Calculated properties

Ag5Pd7 in Pmm2, Pt_{Pd} defect (site 1 of 5), 1 out of 21 / DFT-PBEsol / ΔE_sub 0.08 eV
P3SeTe4Y8 in R-3m, Zr_{Y} defect (next to 3 P and 3 Te), 1 out of 16 / DFT-HSE06 / ΔE_sub 1.21 eV
orthorhombic strontium stannate in Pnma, Ba_{Sr} defect, 1 out of 8 / DFT-PBEsol / ΔE_sub 0.31 eV
HfSe3TeTi in P2_1/m, Ta_{Ti} defect, 1 out of 4 / optB88-vdW (remark: doubtful: it includes the strain energy of another functional's geometry) / ΔE_sub 1.12 eV